Crystal & Symmetry & Case & Theory & Remark & Result \\
\hline
TiAl$_2$(10$\bar{1}$0) surface & No. 194 & 13.2 Å thick & DFT (PBEsol) & - & calculated band gap 0.00 eV \\
CeAu4ZnGa & I-4m2 & - & WC & doubtful: it includes the strain energy of another functional's geometry & energy of formation -0.48 eV/atom \\
Pd2In & Pnma & (010) surface, 4.2 Å film & MS-B86bl & doubtful: the cells may differ in a second way, such as a distortion that only some of them made, so their differences needn't come from the stated change & work function 4.35 eV \\
ordered Sn$_{0.375}$Ge$_{0.625}$Se$_{0.125}$Te$_{0.875}$ & No. 1 & - & r2SCAN meta-GGA & - & lattice constant a 4.261 Å; lattice constant b 7.896 Å; lattice constant c 14.18 Å \\
full-Heusler Sr$_2$AuBi(110) surface & - & 13.9 Å thick & mTASK & - & ionization energy 2.67 eV \\
Sr$_5$Sn$_2$ & No. 15 & - & PET-OMat-S (machine-learned potential) & - & energy of formation -0.49 eV/atom \\
In$_6$Se$_3$S$_2$ & No. 12 & S$_{\mathrm{i}}^{0}$ defect, 33 atoms per supercell, pure elements as reference & r2SCAN meta-GGA & - & defect formation energy -0.27 eV \\
Zr$_2$C & - & (001) film, ~9 Å thick, outermost Zr replaced by V & r2SCAN meta-GGA & - & work function 4.08 eV \\
Nb$_2$Fe(100) surface & No. 139 & 7.8 Å thick & N12 & - & work function 3.63 eV \\
Ti$_7$Al & No. 225 & Al$_{\mathrm{Ti}}^{0}$ defect (next to 2 Al and 10 Ti), 32 atoms/cell & HSE06 hybrid DFT & - & density of states within about 0.4 eV of the Fermi level 0.962 states/eV per atom \\
ordered Sr$_{0.8}$Ca$_{0.2}$Te & No. 139 & - & r2SCAN meta-GGA & - & energy of formation -2.01 eV/atom \\
Mo$_4$C$_3$Si & No. 25 & B$_{\mathrm{C}}$ defect (site 2 of 3), 16.7% B doping & vdW-DF3-opt2 & - & density of states within about 0.4 eV of the Fermi level 0.441 states/eV per atom \\